DFT results

GGA-PBEsol gives an isolated Mo atom on 2×1-reconstructed Si(100) with each dimer atom capped by one Cl (remark: the same calculation in r2SCAN+rVV10 missed its lab check on metal adatoms; the adatom is metastable, as it's lower once it enters or rearranges the surface; it lies within the top layers, so is no ordinary adatom) an energy change on adsorbing an isolated atom on the surface (negative if bound) of -4.551 eV.